[r2SCAN+rVV10 on r2SCAN geometries] an extra Ru atom in amorphous SiO2 with one OH group to six Si, charge +2, Fermi level at mid-gap, mean over cells' lowest sites (remark: not checked against measurements; the glass is a bond-switching model): solution energy relative to bulk Ru = 5.54 eV, dissolution energy with respect to a free Ru atom = -1.13 eV
[r2SCAN+rVV10 on rescaled r2SCAN geometries] Ru2Al3 (I4/mmm), F trapped at a vacancy of Al, the lowest of the inequivalent Al sites, F next to 4 Al and 1 Ru, including the vacancy's formation, F taken from HF with release of H2, removed Al referred to the pure element (remark: not checked against measurements): solution energy E_sol excluding zero-point energy = 4.03 eV, ZPE-corrected solution energy (ZPE from r2SCAN) = 3.95 eV
[r2SCAN on r2SCAN+rVV10 geometries] organosilicate glass (SiCOH) with CH3/Si = 1/3 (Si₃₀C₁₀O₅₅H₃₀ model), one triplet O2 molecule, most stable location in one simulation box, center-to-nearest-atom distance in undisturbed glass: 2.65 Å, shortest contact: O···H 2.66 Å (remark: not checked against measurements; the glass is a bond-switching model; the search can miss sites where the gas takes an electron or reacts): gas insertion energy E_ins (w.r.t. the free gas, negative for binding) = -0.07 eV
[DFT-r2SCAN] tetragonal dititanium nitride (Ti₂N) (P4₂/mnm, #136), Co_N center (remark: not checked against measurements): E_sol(Co) vs. bulk Co and N₂ = 6.31 eV
[PBEsol on r2SCAN geometries] CuAl2 (I4/mcm), Rh on Al's site (remark: not checked against measurements): heat of solution of rhodium (references: bulk Rh and bulk Al) = -0.51 eV
[rev-vdW-DF2 on r2SCAN+rVV10 geometries] amorphous SiC:H dielectric whose H atomic fraction is 42% (represented by Si₄₀C₄₄H₆₀), one He atom, most stable location in one simulation box, center-to-nearest-atom distance in undisturbed glass: 2.37 Å, shortest contact: He···H 2.40 Å (remark: not checked against measurements; the glass is a bond-switching model): gas insertion energy E_ins (w.r.t. the free gas, negative for binding) = -0.04 eV
[optB86b-vdW on r2SCAN geometries] cubic nickel monoaluminide (NiAl) (Pm3̄m, #221), Mn_Ni center, element-rich limits at μi = μi(pure element) or where a vacancy formation energy reaches zero, other compounds neglected (remark: not checked against measurements): Mn impurity formation energy in the Ni-rich limit, referenced to bulk Mn = 1.25 eV, Mn impurity formation energy in the Al-rich limit, referenced to bulk Mn = 0.19 eV
[r2SCAN on r2SCAN+rVV10 geometries] hydrogenated silicon nitride glass (SiN:H, H atomic fraction 20%) represented by Si₄₄N₆₂H₂₆, one N2 molecule, most stable location in one simulation box, center-to-nearest-atom distance in undisturbed glass: 3.15 Å, shortest contact: N···H 2.59 Å (remark: not checked against measurements; the glass is a bond-switching model; for the intact gas, which may also react with the glass): gas insertion energy E_ins (w.r.t. the free gas, negative for binding) = -0.15 eV
[r2SCAN+rVV10 on rescaled r2SCAN geometries] cubic scandium trialuminide (Al₃Sc) (Pm3̄m, #221), Heᵢ center, most favorable site, He coordination: 6 Al, reference state: He(g) (remark: not checked against measurements): solution energy E_sol excluding zero-point energy = 3.02 eV, ZPE-corrected solution energy (ZPE from r2SCAN) = 3.12 eV
[r2SCAN on r2SCAN+rVV10 geometries] amorphous fluorinated silicon oxide (SiOF) with 7 at.% fluorine (simulation cell Si₃₆F₈O₆₈), one NH3 molecule, most stable location in one simulation box, center-to-nearest-atom distance in undisturbed glass: 1.19 Å, shortest contact: N···Si 1.97 Å (remark: not checked against measurements; the glass is a bond-switching model): gas insertion energy E_ins (w.r.t. the free gas, negative for binding) = -0.29 eV
[optB86b-vdW on r2SCAN geometries] cubic titanium(III) nitride (TiN) (Fm3̄m, #225), Ag_Ti center, element-rich limits at μi = μi(pure element) or where a vacancy formation energy reaches zero, other compounds neglected (remark: not checked against measurements): Ag impurity formation energy in the Ti-rich limit, referenced to bulk Ag = 5.85 eV, Ag impurity formation energy in the N-rich limit, referenced to bulk Ag = 3.33 eV
[PBEsol on r2SCAN geometries] Ag_i in amorphous Ti₃₅Al₁₅N₅₀, atom relaxed after insertion at the largest voids, unweighted mean over sites (remark: not checked against measurements; a learned potential made the glass): solution energy relative to bulk Ag = 1.49 eV
[HSE06 on r2SCAN geometries] single Ru impurity atom in amorphous BN with sp² bonding, net charge -1, Fermi energy at midgap, cell average over ground-state sites (remark: not checked against measurements; the glass is a bond-switching model; the glass settled further in some cells): dissolution energy with respect to a free Ru atom = -2.71 eV
[HSE06 on r2SCAN geometries] an extra Ru atom in organosilicate glass (SiCOH) with one methyl group to each Si, charge +2, Fermi level at mid-gap, mean over cells' lowest sites (remark: not checked against measurements; the glass is a bond-switching model): dissolution energy with respect to a free Ru atom = 0.95 eV
[HSE06 on r2SCAN geometries] an extra Ru atom in amorphous HfSiO4, charge +4, Fermi level at mid-gap, mean over cells' lowest sites (remark: not checked against measurements; a learned potential made the glass): dissolution energy with respect to a free Ru atom = -0.03 eV
[optB86b-vdW on r2SCAN geometries] cubic tungsten mononitride (WN) (Pm3̄m, #221), Mn_N center, element-rich limits at μi = μi(pure element) or where a vacancy formation energy reaches zero, other compounds neglected (remark: not checked against measurements): Mn impurity formation energy in the W-rich limit, referenced to bulk Mn = 0.68 eV, Mn impurity formation energy in the N-rich limit, referenced to bulk Mn = 1.77 eV